Compound	Space group	Case	Theory	Result	experiment
wurtzite GaN	P63mc	+3% shear strain between [1-100] and [0001]	HSE06@PBE	calculated E_g^dir 3.129 eV	unstrained GaN (P63mc): band gap = 3.5 eV (bulk)
AlIn5P6	No. 6	-	LDA	CBM effective mass 0.05 m₀	-